## dolomite-type MgCdC2O6 (R-3)
DFT-r2SCAN results
D_calc: 4.135 g cm⁻³
mean nearest-neighbour distance: 1.472 Å
a-axis length: 4.795 Å
cell parameter along the c axis: 15.53 Å
mean distance d_avg of the 6 nearest atoms from the Cd site: 2.324 Å
experimental value: a = 4.777, c = 15.641 Å (dolomite type)